{"formula": "Sr5Zn2Bi", "sg": "I4/mcm, No. 140", "xc": "r2SCAN", "total spin mag. moment incl. SO coupling [μB per formula unit]": 2.07}
{"formula": "Li4Mn3Fe3Te2O16", "sg": "Cm", "xc": "r2SCAN+U", "total spin mag. moment incl. SO coupling [μB per formula unit]": 1.00}
{"formula": "ScHfZnAl", "sg": "P4mm", "xc": "r2SCAN", "total spin mag. moment incl. SO coupling [μB per formula unit]": 0.14}
{"formula": "La8Bi3As3", "sg": "C2, No. 5", "xc": "r2SCAN+rVV10", "total spin mag. moment incl. SO coupling [μB per formula unit]": 1.10}
{"formula": "Ba3Np2N6", "sg": "I4/mmm, No. 139", "xc": "r2SCAN", "total spin mag. moment incl. SO coupling [μB per formula unit]": 0.31}
{"formula": "U2Cr30P19", "sg": "P-6, No. 174", "xc": "r2SCAN", "total spin mag. moment incl. SO coupling [μB per formula unit]": 6.93}
{"formula": "TaNi12In3", "sg": "P4/mmm, No. 123", "xc": "r2SCAN", "total spin mag. moment incl. SO coupling [μB per formula unit]": 1.45}
{"formula": "Ba2Rh4Sb3As", "sg": "P-4m2, No. 115", "xc": "r2SCAN", "total spin mag. moment incl. SO coupling [μB per formula unit]": 0.71}
{"formula": "Ba7SrAu3", "sg": "Cm, No. 8", "xc": "r2SCAN+rVV10", "total spin mag. moment incl. SO coupling [μB per formula unit]": 0.60}
{"formula": "Hf4C2Se", "sg": "R-3m, No. 166", "xc": "r2SCAN", "total spin mag. moment incl. SO coupling [μB per formula unit]": 0.32}
{"formula": "AuNb4Te8", "sg": "R-3m, No. 166", "xc": "r2SCAN+rVV10", "total spin mag. moment incl. SO coupling [μB per formula unit]": 1.61}
{"formula": "HfVFe", "sg": "Amm2", "xc": "r2SCAN", "total spin mag. moment incl. SO coupling [μB per formula unit]": 0.78}